Calculated properties

## 4H-silicon carbide, magnesium substituting for silicon, 4H polytype, charge state 0, S = 1, at the quasi-cubic Si site, approximately Cs symmetry
r²SCAN on HSE06 geometries results
net spin on all the C atoms: 1.86 electrons
net spin on all the Mg atoms: 0.09 electrons
net spin on all the Si atoms: 0.04 electrons

## carbon (#227), hydrogen-carbon pair (H(i)–C(i)), Q = 0, S = 1/2, point group ~Cs
HSE results
net spin on all the C atoms: 1.00 electrons
net spin on all the H atoms: 0.00 electrons

## β-silicon nitride (#176), oxygen-carbon pair (O(i)–C(N)), net charge 0, electron spin 1/2, host N site with 3 bonds to Si averaging 1.74 Å, symmetry close to Cs
r²SCAN on HSE06 geometries results
net spin on all the C atoms: 0.13 electrons
net spin on all the N atoms: 0.12 electrons
net spin on all the O atoms: 0.63 electrons
net spin on all the Si atoms: 0.11 electrons

## c-silicon, chromium-carbon pair (Cr(i)–C(Si)), net charge 0, S = 2 spin state, roughly Cs-symmetric
PBEsol on HSE06 geometries results
net spin on all the C atoms: 0.01 electrons
net spin on all the Cr atoms: 3.10 electrons
net spin on all the Si atoms: 0.89 electrons